DFT results

ScNi$_9$Ge$_2$ [P4/mmm], Sn$_\text{Ge}$, 1-in-8 replacement; AM05; DOS near E$_F$ (about ±0.4 eV): 0.821 states/eV per atom
Y$_4$AsSe$_3$ [Pm$\bar{3}$m], La$_\text{Y}$ (next to 2 As and 4 Se), 1-in-16 replacement; DFT (r2SCAN); DOS near E$_F$ (about ±0.4 eV): 0.428 states/eV per atom
InAl$_3$P$_3$As [P1], Ge$_\text{Al}$ (site 2 of 3), 1-in-12 replacement; DFT (r2SCAN); energy of substitution: 2.34 eV
PbB2O3F2 [P31m]; HSEsol; calculated E$_{gap}$: 6.70 eV
Li$_2$TeI$_6$ [R$\bar{3}$]; rVV10; formation enthalpy: -0.98 eV/atom
Cu$_7$Al [R$\bar{3}$m]; DFT (r2SCAN); DOS near E$_F$ (about ±0.2 eV): 0.291 states/eV per atom
Cd$_5$ZnS$_4$Te$_2$ [P3m1], P$_\text{Te}$ (site 2 of 2), 1-in-8 replacement; r2SCAN+rVV10 (remark: doubtful: the moment doesn't fit the electron count, so bands are partly filled on this k-mesh); total magnetic moment per cell: 0.556 μB; maximum local spin moment: 0.120 μB
Ba$_3$LaO$_4$(010) [C2/m], slab thickness = 3.8 Å; DFT (r2SCAN); DOS near E$_F$ (about ±0.2 eV): 0.356 states/eV per atom
Rb$_2$NbF$_2$Br$_4$ [C2/m]; PET-MAD-S 1.6 (machine-learned potential); formation enthalpy: -2.18 eV/atom
CaAg$_2$C$_2$O$_6$ [R$\bar{3}$]; MN15; calculated max. energy gap near E$_F$: 5.343 eV; calculated energy of the lowest unoccupied state relative to the highest occupied state: 5.343 eV
Ruddlesden–Popper Sr$_3$Ti$_2$O$_7$, Bi$_\text{Sr}$ (12-fold site), 1-in-6 replacement; LDA+U (remark: doubtful); total magnetic moment per cell: 0.284 μB; maximum local spin moment: 0.069 μB
MnSnSb$_2$O$_8$ [Cmmm], V$_\text{Sb}^{0}$, 24-atom host supercell; DFT (r2SCAN) (remark: not the ground state); DOS near E$_F$ (about ±0.4 eV): 0.264 states/eV per atom; spin polarization near E$_F$: 68.24 %; total magnetic moment per cell: 5 μB; maximum local spin moment: 2.606 μB